DFT results

Task: estimate the r2SCAN meta-GGA result for Mg on Zn's site next to Sn on Zn's site in wurtzite ZnO (space group P63mc) (charge +2).
Answer: Bader effective charge of an individual Zn atom at a distance of 3.6 Å from the defect center 1.28 e, Bader effective charge of an individual Zn atom at a distance of 3.9 Å from the defect center 1.27 e, Zn Bader charge (mean of 2 atoms, 4.3 Å from defect centre) 1.28 e, Bader effective charge of an individual O atom at a distance of 4.5 Å from the defect center -1.28 e and Zn Bader charge (mean of 2 atoms, 4.6 Å from defect centre) 1.27 e

Q: What does r2SCAN meta-GGA give for Ti at the Ga position in monoclinic IGZO (space group P2/m) (Ga and Zn ordered in rows, charge +1, atom: Zn with 5 O at 1.95 to 2.46 Å, 3.3 Å from the defect)?
A: The Zn Bader charge q (ground state) is 1.32 e and the Zn Bader charge variation ΔQ with respect to the perfect lattice is -0.01 e.